According to PBEsol, a neutral Sb-on-In antisite defect (site 2 of 3) in ordered In₀.₃₇₅Ga₀.₁₂₅Al₀.₅Sb [Pm, no. 6] (32-atom simulation cell) has a calculated gap between filled and empty levels of 0.000 eV.
According to HSE06, a neutral As vacancy defect (site 1 of 3) in GaAl₅PAs₅ [R3, no. 146] (24-atom simulation cell) has a calculated gap between filled and empty levels of 0.000 eV and a largest spin moment on one atom of 0.076 μB.
At the HSE06 level, P at the O position (next to 5 Li and 1 U) in lithium uranium oxide Li₄UO₅ [I4/m, no. 87] (1 out of 20) shows a calculated gap between filled and empty levels of 1.522 eV, a net spin moment of the cell of 1 μB and a largest spin moment on one atom of 0.360 μB.
According to HSE06, Ge at the In position in scandium indium manganese oxide ScInMn₂O₆ [R3, no. 146] (1 out of 4) has a calculated gap between filled and empty levels of 1.048 eV, a net spin moment of the cell of 33 μB and a largest spin moment on one atom of 4.524 μB.